1. CsSeO3F (P21/c): r2SCAN meta-GGA ⟨q_Bader⟩(Cs) 0.94 e, ⟨q_Bader⟩(Se) 2.95 e, ⟨q_Bader⟩(O) -1.08 e, ⟨q_Bader⟩(F) -0.66 e
2. GaNi2Mg3La2 (Cm): r2SCAN meta-GGA ⟨q_Bader⟩(La) 1.07 e, ⟨q_Bader⟩(Ni) -2.19 e, ⟨q_Bader⟩(Ga) -1.01 e
3. C23H27BrO4 (P1): r²SCAN+rVV10 ⟨q_Bader⟩(C) 0.17 e, ⟨q_Bader⟩(H) 0.03 e, ⟨q_Bader⟩(O) -1.19 e, ⟨q_Bader⟩(Br) -0.08 e
4. Ga4Rh3MgLa2 (P-4m2): r2SCAN meta-GGA ⟨q_Bader⟩(La) 1.53 e, ⟨q_Bader⟩(Mg) 1.51 e, ⟨q_Bader⟩(Rh) -1.24 e, ⟨q_Bader⟩(Ga) -0.21 e